Computed values

r²SCAN+rVV10 run on FeHfNS2 (space group R-3m) finished: maximum local magnetic moment = 3.29 Bohr magnetons, spontaneous magnetization = 0.00 T, energy advantage of parallel spin alignment over the best alternative arrangement = -56 meV per magnetic atom